Calculated properties

4H-SiC, interstitial B atom (B(i)), 4H phase, 1 × 10^20 cm^-3 of defects with charge +3, ignoring phonon scattering by free carriers by HSE06 (partly with r2SCAN force constants) + T-matrix and Boltzmann transport (remark: the same calculation in r2SCAN missed its lab check on dopants that give free carriers; the defect's scattering is probably a little low; from a small supercell, whose images affect the defect strongly) => in-plane (⊥ c) lattice thermal conductivity at 300 K 356 W/(m·K), lattice contribution to the thermal conductivity in the c direction at 300 K 303 W/(m·K)
amorphous form of InGaZnO4, O atom (bonded to 1 In, 2 Ga and 1 Zn; 3.07 Å from the defect) at an O vacancy holding one H (charge +1; as H on metal; the missing O was bonded to 1 In, 2 Ga and 1 Zn; nearest metals Zn at 2.0 Å, Ga at 2.2 Å, In at 2.3 Å, Zn at 3.3 Å and Ga at 3.4 Å) by HSE06 on r2SCAN geometries (remark: such values missed their lab check; a learned potential made the glass; includes a lasting rearrangement of the glass; the sign means little, as η is near 1) => nuclear quadrupole coupling constant C_Q of ¹⁷O 2.56 MHz
diamond cubic Si, Ga–vacancy pair (GaSi–VSi), charge 0, spin 1/2, about Cs symmetry, nucleus: Ga with 3 Si at 2.37 to 2.38 Å, part of the defect, 4.06 Å from the atom with the most spin by PBEsol on HSE06 geometries (remark: rough, as it's sensitive to the k-mesh; the isotropic part lacks core polarization) => A_iso(⁶⁹Ga) -3.90 MHz, Ga-69 dipolar hyperfine constant A_dip (A∥ = A_iso + 2A_dip) 4.24 MHz
amorphous In-Ga-Zn oxide (In:Ga:Zn = 1:1:2), O atom (neighbours Ga at 1.81 Å (which has 4 O), Zn at 1.93 Å (5 O), Zn at 2.00 Å (4 O)), defect-free, quenched sample 3, 1 eV broadening, energy scale calibrated to ZnO's measured peak by r2SCAN with half a core hole (remark: not checked against measurements; a learned potential made the glass) => O K-edge absorption cross section at the 1st of 2 peaks 1.38 Mb, O K-edge XANES peak height (absolute cross section, 2nd of 2 peaks) 0.87 Mb